{"compound": "AlIn3P4", "space_group": "Amm2", "system": "ε_[010] = -1%, uniaxial", "method": "GGA-PBE", "electron effective mass m* [m₀]": 0.09}
{"compound": "Sr2TiPbO6", "space_group": "Fm-3m", "system": "on the lattice of Ba2TiPbO6", "method": "SCAN", "calculated minimum direct energy gap [eV]": 1.666}
{"compound": "tetrairon mononitride", "space_group": "Pm-3m", "system": "NM calculation", "method": "GGA-PBEsol", "average DOS within approximately ±0.2 eV of the Fermi level [states/eV per atom]": 2.168, "ΔE relative to the FM-initialized calculation [meV per Fe atom]": 247.0}
{"compound": "aluminium oxide", "space_group": "R-3", "method": "GGA-PBE", "remark": "doubtful: it includes the strain energy of another functional's geometry", "ΔE (vs. C2/m phase) [meV per atom]": 54.68}
{"compound": "LiZnF3", "space_group": "Cmcm", "method": "PET-MAD-S 1.6 (machine-learned potential)", "volume [Å³/atom]": 10}
{"compound": "pyrite ruthenium disulphide", "system": "cell parameters taken from NiS2", "method": "GGA-PBEsol", "calculated bandgap [eV]": 0.5, "experimental value": "unstrained RuS2 (laurite, Pa-3): band gap = 1.4 eV (approximate value)"}
{"compound": "perovskite MgGeO3", "space_group": "Pnma", "system": "-1.5% uniaxial strain along [001]", "method": "MACE-MPA-0 (machine-learned potential)", "total energy per atom referenced to zero strain [meV per atom]": 1.979, "axial stress under uniaxial loading (tensile positive) [GPa]": -4.456}
{"compound": "ScAlCl6", "space_group": "R3", "method": "PBE+D3(BJ)", "formation energy per atom [eV/atom]": -2.0}